| Compound | Space group | Functional | Result |
|---|---|---|---|
| PdFe₂NbTi₂ | I4/mmm | MS2 | density of states within about 0.4 eV of the Fermi energy 0.627 states/eV per atom |
| gallium monofluoride | Imma | HSE06+D3(BJ) | atomic volume 17.0 Å³/atom |